Calculated properties

Compound, Symmetry, Case, Method, Result
Ba2IrO4, I4/mmm, +0.5% biaxial strain in the (110) plane, GGA-PBEsol, lowest optical phonon frequency at Γ (imaginary shown as negative) 92.19 cm^-1
Au1 La1 O2, #166, under biaxial strain of +1.5% in the (0001) plane, N12, lowest optical phonon frequency at Γ (imaginary shown as negative) 82.22 cm^-1
Au1 Br1 Ca2 O2, #166, -, r2SCAN meta-GGA, "lowest optical phonon frequency at Γ (imaginary shown as negative) 72.89 cm^-1; lattice thermal conductivity at room temperature, averaged over x, y and z 4.592 W/m-K; in-plane (⊥ c) lattice thermal conductivity at room temperature 5.290 W/m-K; c-axis lattice thermal conductivity at room temperature 3.194 W/m-K; Tr(κ_L)/3 at room temperature with zero isotopic mass variance 4.631 W/m-K"
Co2 Ni1 Si2, #156, -, GGA-PBEsol, lowest optical phonon frequency at Γ (imaginary shown as negative) 125.6 cm^-1; ρ_ph(300 K) in the ab plane 13.88 μΩ cm; phonon resistivity ρ_ph parallel to c at room temperature 26.20 μΩ cm; electron-phonon coupling constant λ 0.271; electronic mean free path at room temperature 6.880 nm
Bi2 Mg1 Rb2 Sr1, #115, fixed Cs2SrMgBi2 cell, HSE06 hybrid DFT, lowest optical phonon frequency at Γ (imaginary shown as negative) 41.15 cm^-1
Al3 Au4 Ti1, #123, -, HSE06 hybrid DFT, lowest optical phonon frequency at Γ (imaginary shown as negative) 25.92 cm^-1
Al1 O6 Sr2 Ta1, #225, fixed Ba2AlTaO6 cell, GGA-PBEsol, lowest optical phonon frequency at Γ (imaginary shown as negative) 22.43 cm^-1; ε_∞ (isotropic average) 4.381; static refractive index n(0) averaged over directions 2.093; n_e − n_o 0.000
Pt1 S1, #84, under uniaxial strain of -4.5% in the [110] direction, GGA-PBEsol, lowest optical phonon frequency at Γ (imaginary shown as negative) 71.46 cm^-1
Be1 Te2 Zn1, #31, under uniaxial strain of -2.4% in the [001] direction, GGA-PBEsol, lowest optical phonon frequency at Γ (imaginary shown as negative) 52.32 cm^-1; ε_∞ (isotropic average) 8.274; static refractive index n(0) averaged over directions 2.876
Pt8 Zr1, #139, -, PET-OMat-S (machine-learned potential), lowest optical phonon frequency at Γ (imaginary shown as negative) 90.40 cm^-1
SrPtAs2O8, C2/m, -, r2SCAN meta-GGA, lowest optical phonon frequency at Γ (imaginary shown as negative) 32.96 cm^-1; ε_∞ (isotropic average) 3.832; static refractive index n(0) averaged over directions 1.958
Ag1 In1 S4 Zn2, #121, -, GGA-PBEsol, lowest optical phonon frequency at Γ (imaginary shown as negative) 56.50 cm^-1